DFT results

compound	space group	system	functional	calculated E$_{gap}$ [eV]	experiment
Cs3ScF6	Fm-3m	-	DD-PBE0	11.02	-
BiIn$_5$S$_2$Te$_7$	#8	-	HISS	0.69	-
potassium aluminum fluoride (K$_2$AlF$_6$)	#164	at 5 GPa	LAK	0.00	-
Sr$_3$TiSiO$_7$	#107	-	HSEsol	3.24	-
barium bismuth hafnium oxide (BaBi$_2$HfO$_6$)	#146	+1.5% shear strain between [0001] and [1-100]	PBEsol	2.86	-
C$_{11}$H$_{15}$CuCl$_2$N$_2$O$_2$	#1	at 4 GPa	mBJ	0.96	-
Zr2RuPt3Si4	P-4m2	at 5 GPa	r²SCAN+rVV10	0.00	-
aluminum gallium antimonide (Al$_4$GaSb$_5$)	#82	-	vdW-DF3-opt1	0.99	Al0.8Ga0.2Sb (alloy, F-43m): band gap = 1.49 eV (300 K, cast ingot, p-type 8.6e17 to 2.8e18 cm-3, optical)